Simulation summary

Within DFT (r2SCAN), rhombohedral ordered Ga₁.₅Al₀.₅O₃ (R-3) is found to have a low-frequency dielectric constant of 13.1.